Calculated properties

zirconium at the Σ9 (114)[1-10] symmetric tilt grain boundary in fcc copper, one segregated atom for every 1.08 nm² of boundary / r²SCAN (remark: not checked against measurements) / surface segregation energy from a substitutional site in bulk Cu, solute at its most stable site on either fracture surface (negative if bound): -0.71 eV